Simulation summary

With DFT (r2SCAN), we obtain for Al2GaLa2 in No. 12 a shear modulus of 29.9 GPa, a Young's modulus of 74.6 GPa, a Poisson ratio of 0.25, a density of 5.07 g/cm³, a hydrostatic bulk modulus of 44.9 GPa and a universal anisotropy index of 2.3.
Calculations on C10H6Te2 in No. 2 with r²SCAN+rVV10 yield a mean electron effective mass of 2.10 electron masses.
With DFT (r2SCAN), we obtain for La2CePt3Sn3 in Amm2 a site moments (Ce) of 0.96 μB.
Calculations on AgCa6Pd in No. 139 with DFT (r2SCAN) yield a reflectance (450 nm) of 52 %, a reflectance (550 nm) of 74 %, a reflectance (633 nm) of 78 % and a reflectance (650 nm) of 78 %.
With DFT (r2SCAN), we obtain for Rh5VZn4 in No. 123 an elastic constant (C11) of 249 GPa, an elastic constant (C12) of 187 GPa, an elastic constant (C13) of 177 GPa, an elastic constant (C33) of 261 GPa, an elastic constant (C44) of 108 GPa and an elastic constant (C66) of 115 GPa.
With r²SCAN+rVV10, we obtain for PbSe in No. 186 a shear modulus of 20.2 GPa, a Young's modulus of 50.8 GPa, a Poisson ratio of 0.26, a density of 8.03 g/cm³, a hydrostatic bulk modulus of 34.7 GPa and a universal anisotropy index of 0.69. Experiment gives PbSe (Fm-3m) a shear modulus of 25.3 GPa (300 K, from measured sound speeds, ultrasonic pulse-echo) and a Young's modulus of 64.8 GPa. Experiment gives PbSe (phase not stated) a bulk modulus of 54.1 GPa (298 K, adiabatic). Experiment gives PbSe (rock salt, Fm-3m) a Poisson's ratio of 0.29 (ultrasonic sound velocity) and a density of 8.3 g/cm³ (300 K).
With DFT (r2SCAN), we obtain for GaIr2Mn in No. 123 a field gradient Vzz (Mn) of 1.29 ×10²¹ V/m², a field gradient's asymmetry (Mn) of 0.10, a quadrupole coupling size (Mn) of 10.3 MHz, a highest NQR line (Mn) of 3.09 MHz, a field gradient Vzz (Ga) of -2.02 ×10²¹ V/m² and a field gradient's asymmetry (Ga) of 0.09.
With DFT (r2SCAN), we obtain for Ti2MnIr in P4/mmm a mean interband ε2 from 800 to 2500 nm of 23.
Calculations on Y2Ni3PdP4 in P-4m2 with DFT (r2SCAN) yield a reflectance (450 nm) of 50 %, a reflectance (550 nm) of 48 %, a reflectance (633 nm) of 49 % and a reflectance (650 nm) of 50 %.
Calculations on Ba2BiMgO6 in Fm-3m with DFT (r2SCAN) yield an electrons per atom (filled shells, O 2p) of 5.2 and a band centre from the Fermi level (filled shells, O 2p) of -1.51 eV.
With hybrid DFT (HSE06), we obtain for F2O4V3 in No. 2 a theoretical band gap of 1.1 eV.
With DFT (r2SCAN), we obtain for AuMoTa in No. 11 a field gradient Vzz (Ta) of 6.33 ×10²¹ V/m², a field gradient's asymmetry (Ta) of 0.02, a quadrupole coupling size (Ta) of 486 MHz, a highest NQR line (Ta) of 104 MHz, a field gradient Vzz (Mo) of -0.79 ×10²¹ V/m² and a field gradient's asymmetry (Mo) of 0.49.